## hexagonal Bi2Hf6Ni (space group No. 189)
r2SCAN meta-GGA results
enthalpy of formation: -0.31 eV atom⁻¹

## monoclinic Na3ScTe6U2 (space group No. 12)
r²SCAN+rVV10 results
enthalpy of formation: -1.23 eV atom⁻¹

## monoclinic BiF6Fr2Rb (space group No. 14)
r2SCAN meta-GGA results
enthalpy of formation: -2.81 eV atom⁻¹

## cubic InLaSrZn (space group No. 216)
r2SCAN meta-GGA results
enthalpy of formation: -0.42 eV atom⁻¹

## tetragonal AuCu2Rh (space group No. 139)
r2SCAN meta-GGA results
enthalpy of formation: 0.04 eV atom⁻¹

## hexagonal Ga3PtSr2 (space group No. 187)
r2SCAN meta-GGA results
enthalpy of formation: -0.74 eV atom⁻¹

## tetragonal MoNi2Zn (space group No. 123)
r2SCAN meta-GGA results
enthalpy of formation: -0.12 eV atom⁻¹

## Cs2KAlH6 (space group Fm-3m)
r2SCAN meta-GGA results
enthalpy of formation: -0.35 eV atom⁻¹

## orthorhombic FeIr5Rh6 (space group No. 71)
r2SCAN meta-GGA results
enthalpy of formation: -0.04 eV atom⁻¹

## monoclinic Br3Cl3TlW (space group No. 8)
r²SCAN+U+rVV10 results
enthalpy of formation: -0.81 eV atom⁻¹

## hexagonal Au6Ca2Si3 (space group No. 189)
r2SCAN meta-GGA results
enthalpy of formation: -0.52 eV atom⁻¹

## monoclinic CoGa2Mg (space group No. 14)
r2SCAN meta-GGA results
enthalpy of formation: -0.22 eV atom⁻¹

## orthorhombic CrS4SnZn (space group No. 74)
r2SCAN meta-GGA results
enthalpy of formation: -0.75 eV atom⁻¹

## Ti2Ir3Pt3 (space group Pmmm)
r2SCAN meta-GGA results
enthalpy of formation: -0.85 eV atom⁻¹

## tetragonal Mn2Pd9Sb (space group No. 123)
r2SCAN meta-GGA results
enthalpy of formation: -0.37 eV atom⁻¹

## hexagonal CaInZn (space group No. 194)
r2SCAN meta-GGA results
enthalpy of formation: -0.45 eV atom⁻¹